adsorbed Si atom on Si-terminated PdSi(001) (MnP structure), bulk-truncated surface, most stable termination by r2SCAN meta-GGA (remark: not checked against measurements; its lowest form is Si vacancy plus 2 × Si adatom; a lower path may exist; a lower form of the defect may exist; may depend on the cell's size; this ideal face wouldn't be stable in equilibrium) => magnitude of the imaginary phonon frequency at the diffusion saddle point, across [010] 2.5 THz